Computed values

Crystal & Case & Theory & Remark & Result \\
\hline
O vacancy with added NH near the a-ZrO2/a-Al2O3 interface & within non-crystalline Al2O3, 0.1 Å from interface no. 1 & DFT-HSE06 & one site in one model; includes a wider rearrangement of the stack; a lower structure may be missing; not checked against measurements & ΔE_pass vs. gas-phase N2 and H2 molecules, negative if exothermic, E_F at the mid-gap of a-ZrO2 -0.21 eV; passivation reaction energy using NH3 as the source and giving off H2 (negative for exothermic), with E_F at mid-gap of amorphous ZrO2 0.90 eV \\
C dangling bond (backed by three C, a C on a Si site of the top layer) with added NH2 near the interface of SiO2 on the polar faces of 4H-SiC (model 4) & 1.1 Å deep in 4H-SiC, interface 1, Si-face (0001) 4H-SiC/SiO2 & DFT-HSE06 & one site in one model; the site was built around H, so may be tight; a lower structure may be missing; its depth differs with its charge; not checked against measurements & passivation reaction energy (negative if exothermic) exchanging atoms with N2 molecules and H2 molecules (Fermi level at mid-gap of 4H-SiC) -1.71 eV; NH3-based passivation reaction energy with 1/2 H2 by-product (negative if exothermic), Fermi energy at mid-gap of 4H-SiC -0.60 eV \\